DFT results

DFT (PBEsol) predicts that BaGeAs (P-6m2) has a heat of formation of -0.68 eV per atom.
rVV10 predicts that ZnGa2Te4 (R-3m, no. 166) has a heat of formation of -0.25 eV per atom.
r2SCAN+rVV10 gives TaTiSi (I4/mmm, no. 139) (remark: doubtful: it includes the strain energy of another functional's geometry) a heat of formation of -0.61 eV per atom.
DFT-LDA gives PbGeSn2S3Se (Pm, no. 6) a heat of formation of -0.43 eV per atom.
MACE-MPA-0 (machine-learned potential) predicts that MgLaAg2 (R-3m) has a heat of formation of -0.30 eV per atom.
HSE06 hybrid DFT predicts that VIr2Ni2 (C2/m, no. 12) has a heat of formation of -0.21 eV per atom.
r2SCAN+SOC gives VMoN (Imma, no. 74) a heat of formation of -0.68 eV per atom.
HSE06 hybrid DFT predicts that Hf2MoN3 (Immm, no. 71) has a heat of formation of -1.27 eV per atom.